DFT results

## MgPb2Sn2Se5 [Imm2], (010) surface, 12.0 Å film
r2SCAN meta-GGA results
ionization energy: 4.38 eV

## monoclinic germanium dioxide [#14], (001) slab, 4.4-Å-thick slab
r2SCAN meta-GGA results
ionization energy: 7.37 eV

## rhombohedral CdS (cadmium sulfide) [#160], (11-20) slab, 6.2-Å-thick slab
HSE12s results
ionization energy: 6.66 eV
experiment: CdS (P63mc): ionisation energy 7.21 eV

## KTlSe3 [Cmc21], (110) surface, 18.0 Å film
PBEsol+D3 results
ionization energy: 4.66 eV

## cubic KSrRhH6 [#216], (110) slab, 8.1-Å-thick slab
r²SCAN+D3(BJ)-ATM results
ionization energy: 5.16 eV

## orthorhombic CaZnO2 [#62], (001) slab, 5.3-Å-thick slab
r2SCAN meta-GGA results
ionization energy: 5.87 eV

## La2PtAs2 [P63/mmc], (10-10) surface, 3.8 Å film
r²SCAN+D3(BJ)-ATM+SOC results
ionization energy: 2.84 eV

## tetragonal Na2CdTiO4 [#82], (100) slab, 12.7-Å-thick slab
MS-PBEl results
ionization energy: 5.86 eV